interstitial O in amorphous InGaZnO4 (cooled at 3 K/ps), at a site where it rests at charge 0 as a peroxide ion, with O bonded to Ga at 1.89 Å, In at 2.19 Å, and O bonded to Zn at 1.96 Å, In at 2.25 Å, Ga at 2.33 Å
functional: DD-PBE0
remark: a learned potential made the glass; not checked against measurements, and a related check on crystals missed; one site in one model
charge-state transition level (0/−2) under the CBM: 1.59 eV
charge-state transition level (0/−2) referenced to the VBM: 1.99 eV